{"formula": "orthorhombic Al7Cu24Sb", "sg": "Amm2, no. 38", "xc": "r²SCAN", "crystal density [g/cm^3]": 7.68, "decomposition energy ΔE_d (compound minus competing phases) [meV atom⁻¹]": 59, "cohesive energy (E_coh) [eV/atom]": 3.91, "electronic DOS g(E_F) [per eV per atom]": 0.29}
{"formula": "monoclinic HfMgNb6O11", "sg": "P21/m, no. 11", "xc": "r2SCAN0", "crystal density [g/cm^3]": 6.41, "decomposition energy ΔE_d (compound minus competing phases) [meV atom⁻¹]": 94}
{"formula": "Li4MgN2", "sg": "C2/m", "xc": "r²SCAN", "crystal density [g/cm^3]": 1.80, "decomposition energy ΔE_d (compound minus competing phases) [meV atom⁻¹]": 37, "cohesive energy (E_coh) [eV/atom]": 3.06}
{"formula": "monoclinic O7TiV2", "sg": "C2/c, no. 15", "xc": "r2SCAN+U+rVV10", "crystal density [g/cm^3]": 4.26, "decomposition energy ΔE_d (compound minus competing phases) [meV atom⁻¹]": 21}
{"formula": "triclinic Pd5RhTe4", "sg": "P1, no. 1", "xc": "r²SCAN", "crystal density [g/cm^3]": 8.96, "decomposition energy ΔE_d (compound minus competing phases) [meV atom⁻¹]": 18, "cohesive energy (E_coh) [eV/atom]": 3.87, "electronic DOS g(E_F) [per eV per atom]": 0.42}
{"formula": "trigonal Mg2O7V2", "sg": "P-3, no. 147", "xc": "r2SCAN+rVV10", "crystal density [g/cm^3]": 3.66, "decomposition energy ΔE_d (compound minus competing phases) [meV atom⁻¹]": 120, "cohesive energy (E_coh) [eV/atom]": 5.74, "observed": "Mg2O7V2 (triclinic, P-1): density = 3.1 g/cm³ (observed density)"}
{"formula": "orthorhombic CuFeO5P", "sg": "Pnma, no. 62", "xc": "r2SCAN+U", "crystal density [g/cm^3]": 4.40, "decomposition energy ΔE_d (compound minus competing phases) [meV atom⁻¹]": -13}
{"formula": "hexagonal GaOSc2", "sg": "P63/mmc, no. 194", "xc": "r²SCAN", "crystal density [g/cm^3]": 4.76, "cohesive energy (E_coh) [eV/atom]": 5.30, "electronic DOS g(E_F) [per eV per atom]": 0.341}
{"formula": "monoclinic MnO6RhSm2", "sg": "P21/c, no. 14", "xc": "r²SCAN", "crystal density [g/cm^3]": 7.84, "decomposition energy ΔE_d (compound minus competing phases) [meV atom⁻¹]": 27}
{"formula": "Ba6ScAl4IrO15", "sg": "Pc", "xc": "r²SCAN", "crystal density [g/cm^3]": 5.89, "decomposition energy ΔE_d (compound minus competing phases) [meV atom⁻¹]": 65, "cohesive energy (E_coh) [eV/atom]": 5.96}
{"formula": "orthorhombic MnMoO4", "sg": "Cmcm, no. 63", "xc": "r²SCAN", "crystal density [g/cm^3]": 4.30, "decomposition energy ΔE_d (compound minus competing phases) [meV atom⁻¹]": 25, "cohesive energy (E_coh) [eV/atom]": 5.50, "observed": "MnMoO4 (C2/m): density = 4.05 g/cm³"}
{"formula": "rhombohedral BInO2", "sg": "R-3c, no. 167", "xc": "r²SCAN", "crystal density [g/cm^3]": 4.04, "decomposition energy ΔE_d (compound minus competing phases) [meV atom⁻¹]": 187, "cohesive energy (E_coh) [eV/atom]": 5.39}
{"formula": "tetragonal K4SeTe", "sg": "P4/mmm, no. 123", "xc": "r2SCAN+rVV10", "crystal density [g/cm^3]": 2.47, "decomposition energy ΔE_d (compound minus competing phases) [meV atom⁻¹]": 8, "cohesive energy (E_coh) [eV/atom]": 2.72}
{"formula": "tetragonal BaS4Sc3", "sg": "I4/mmm, no. 139", "case": "ISPIN = 1", "xc": "r²SCAN", "crystal density [g/cm^3]": 3.87, "cohesive energy (E_coh) [eV/atom]": 5.12, "electronic DOS g(E_F) [per eV per atom]": 0.585}
{"formula": "triclinic HgMn6O13", "sg": "P-1, no. 2", "xc": "r2SCAN+U", "crystal density [g/cm^3]": 4.97, "decomposition energy ΔE_d (compound minus competing phases) [meV atom⁻¹]": 39}
{"formula": "rhombohedral KLaTe2", "sg": "R-3m, no. 166", "xc": "r2SCAN+rVV10", "crystal density [g/cm^3]": 4.69, "decomposition energy ΔE_d (compound minus competing phases) [meV atom⁻¹]": -90, "cohesive energy (E_coh) [eV/atom]": 4.28}
{"formula": "triclinic BGeMg15P31Sn16", "sg": "P1, no. 1", "xc": "r2SCANh", "crystal density [g/cm^3]": 3.51, "decomposition energy ΔE_d (compound minus competing phases) [meV atom⁻¹]": 41}
{"formula": "tetragonal AcRh2Si2", "sg": "I4/mmm, no. 139", "xc": "r²SCAN", "crystal density [g/cm^3]": 8.58, "decomposition energy ΔE_d (compound minus competing phases) [meV atom⁻¹]": 30, "cohesive energy (E_coh) [eV/atom]": 5.79, "electronic DOS g(E_F) [per eV per atom]": 0.47}
{"formula": "MgHf2TiN4", "sg": "P4/mmm", "xc": "OFR2", "crystal density [g/cm^3]": 9.42, "electronic DOS g(E_F) [per eV per atom]": 0.21}
{"formula": "monoclinic I3NbO", "sg": "C2, no. 5", "xc": "r2SCAN+rVV10", "crystal density [g/cm^3]": 5.19, "decomposition energy ΔE_d (compound minus competing phases) [meV atom⁻¹]": 1, "cohesive energy (E_coh) [eV/atom]": 4.00}
{"formula": "tetragonal O5Pr4", "sg": "I4/m, no. 87", "xc": "r²SCAN", "crystal density [g/cm^3]": 6.72, "decomposition energy ΔE_d (compound minus competing phases) [meV atom⁻¹]": 191, "electronic DOS g(E_F) [per eV per atom]": 0.30}
{"formula": "monoclinic BaNb11O40PdSr8Tl3", "sg": "Pm, no. 6", "xc": "r2SCANh", "crystal density [g/cm^3]": 5.85, "decomposition energy ΔE_d (compound minus competing phases) [meV atom⁻¹]": 16}
{"formula": "triclinic Ag7As16BeIn23MgSe16", "sg": "P1, no. 1", "xc": "HSEsol", "crystal density [g/cm^3]": 5.64, "decomposition energy ΔE_d (compound minus competing phases) [meV atom⁻¹]": 23}
{"formula": "orthorhombic Au2HfTiW4", "sg": "Pmma, no. 51", "xc": "r²SCAN", "crystal density [g/cm^3]": 16.78, "decomposition energy ΔE_d (compound minus competing phases) [meV atom⁻¹]": 61, "cohesive energy (E_coh) [eV/atom]": 6.44, "electronic DOS g(E_F) [per eV per atom]": 0.34}